DFT results

Calculations on N incorporated on the C sublattice next to the Si vacancy in 4H-CSi (4H polytype, charge -2, spin 1/2, on the hexagonal site of C and the quasi-cubic site of Si, about C1 symmetry, nucleus: C with 4 Si at 1.88 to 1.90 Å, 2.92 Å from the atom with the most spin) with HSE06 hybrid DFT yield an isotropic ¹³C hyperfine coupling a of 18.6 MHz, an axial ¹³C hyperfine coupling b (A∥ = a + 2b) of 4.02 MHz, a net spin on the atom (in its Voronoi cell) of 0.037 electrons, a net s spin on the atom (in its PAW sphere) of 0.003 electrons and a net p spin on the atom (in its PAW sphere) of 0.020 electrons.